Ba2Al3Ag [R-3m] | SevenNet-l3i5 (machine-learned potential) | single-crystal elastic constant C44 15.26 GPa | Poisson's ratio (Voigt–Reuss–Hill average) 0.330 | aggregate compressional wave velocity V<sub>P</sub> 3.630 km s⁻¹ | polycrystalline transverse sound velocity 1.831 km s⁻¹ | elastic-constant Debye temperature T<sub>D</sub> 204.0 K
Fe<sub>3</sub>Al<sub>2</sub>Ge [P-3m1, trigonal] | PET-OMat-S (machine-learned potential) | single-crystal elastic constant C44 77.62 GPa | Poisson's ratio (Voigt–Reuss–Hill average) 0.278 | aggregate compressional wave velocity V<sub>P</sub> 6.517 km s⁻¹ | polycrystalline transverse sound velocity 3.616 km s⁻¹ | elastic-constant Debye temperature T<sub>D</sub> 527.0 K
CaLaAgCu [F-43m, cubic] | DFT-LDA | single-crystal elastic constant C44 26.82 GPa | Poisson's ratio (Voigt–Reuss–Hill average) 0.328 | aggregate compressional wave velocity V<sub>P</sub> 3.800 km s⁻¹ | polycrystalline transverse sound velocity 1.924 km s⁻¹ | elastic-constant Debye temperature T<sub>D</sub> 226.2 K
In4AlP4Sb [R3m] | PET-OMat-S (machine-learned potential) | single-crystal elastic constant C44 26.11 GPa | Poisson's ratio (Voigt–Reuss–Hill average) 0.272 | empirical Vickers hardness estimate 4.522 GPa | aggregate compressional wave velocity V<sub>P</sub> 4.623 km s⁻¹ | polycrystalline transverse sound velocity 2.587 km s⁻¹ | elastic-constant Debye temperature T<sub>D</sub> 285.2 K